compound & case & functional & remark & energy of segregation from the same kind of site in bulk MoSi$_2$ to the most stable site (negative if bound) [eV] \\
\hline
MoSi$_2$ (C11b structure) with Si replaced by Ni at the (112)[1$\bar{1}$0] STGB & with 1.22 solute atoms per square nanometre & RPBE & not checked against measurements & -1.06 \\